crystal; symmetry; case; functional; remark; result
BaBeSbH; P3m1; -; DFT-PBEsol; without LO-TO splitting; highest optical phonon frequency at Γ 1472 cm-1
Y6Al2CrN3; C2/m; -; DFT-r2SCAN; not the ground state; enthalpy of formation -0.94 eV/atom
Cs3OI; Pm-3m; -; N12; -; "hole eff. mass (directional harmonic avg.) 0.979 m0; polycrystalline shear modulus in the Voigt-Reuss-Hill approximation 8.87 GPa; isotropic Young's modulus in the Voigt–Reuss–Hill (VRH) scheme 22.12 GPa; second-order elastic constant C11 28.45 GPa; second-order elastic constant C12 7.62 GPa"
Ag2HgSiSe4; I-42m; +4.5% shear strain between [110] and [001]; DFT-HSE06; -; calculated E_gap 0.87 eV